Simulation summary

Calculations on Zr4MoC5 in I4/m, #87 with DFT (r2SCAN) yield a bulk modulus of 251 GPa. With DFT (r2SCAN), we obtain for IrPtAlSi3 in R3m, #160 a bulk modulus of 177 GPa. With DFT (r2SCAN), we obtain for CuPd7S8 in P2/m, #10 a bulk modulus of 122 GPa. With DFT (r2SCAN), we obtain for AuCu3-type LuPt3 a bulk modulus of 202 GPa. Calculations on B3AsP2 in Cmc21, #36 with r2SCAN+rVV10 yield a bulk modulus of 162 GPa. Calculations on Li2MgSiTe2Se2 in Pc, #7 with DFT (r2SCAN) yield a bulk modulus of 30 GPa. Calculations on Al2SbAs in Pmm2, #25 with r2SCAN+rVV10 yield a bulk modulus of 66 GPa. Calculations on CaPt2Al in P63/mmc, #194 with DFT (PBEsol) yield a bulk modulus of 78 GPa.